Calculated properties

[DFT (PBEsol)] ReSr3H7 (No. 194), -3% axial strain in the [0001] direction: volume = 15 Å³/atom
[hybrid DFT (HSE06)] Sn3S2Se4, two-dimensional crystal: calculated band gap = 1.7 eV
[optB88-vdW] calomel (mercurous chloride): formation energy = -0.7 eV/atom; vs experimental value: formation enthalpy -265.37 kJ/mol for Hg2Cl2, or -0.68759 eV/atom (calomel, 298 K)
[DFT (PBEsol)] InAgAu2Sn2 (Immm): formation energy = -0.1 eV/atom
[hybrid DFT (HSE06)] hexagonal tungsten disulfide: calculated band gap = 1.5 eV; vs experimental value: band gap 1.35 eV (layer-type)
[DFT (PBEsol)] TaAs (tantalum arsenide) (No. 109), (001) in-plane biaxial strain of +0.5%: volume = 17 Å³/atom
[DFT (PBEsol)] Al2AsSb (No. 160), (0001) in-plane biaxial strain of +0.5%: volume = 26 Å³/atom
[MACE-MPA-0 (machine-learned potential)] BiLi2SbO6 (No. 146): elastic constant C11 = 176.9 GPa, elastic constant C12 = 79.48 GPa, elastic constant C13 = 12.82 GPa, elastic constant C33 = 87.81 GPa, elastic constant C44 = 2.90 GPa
[DFT (r2SCAN)] HfTaNb4N6 (Pm), -2.4% uniaxial strain along [010]: calculated band gap = 0.0 eV
[DFT (PBEsol)] AlGaP2 (No. 115), [100] axis strained by +3%, remaining dimensions unchanged: lowest optical phonon at the zone centre (negative if imaginary) = 120.9 cm⁻¹, mean electronic relative permittivity = 9.629
[SevenNet-l3i5 (machine-learned potential)] MgTiO3 (magnesium titanate) (No. 221): lowest optical phonon at the zone centre (negative if imaginary) = -281.7 cm⁻¹
[CHGNet 0.3.0 (machine-learned potential)] BiNaCs2F6 (No. 225): shear modulus (Hill average) = 10.85 GPa, Young's modulus (Hill average) = 28.33 GPa, elastic constant C11 = 37.30 GPa, elastic constant C12 = 17.80 GPa, elastic constant C44 = 11.65 GPa, Poisson's ratio (Hill average) = 0.306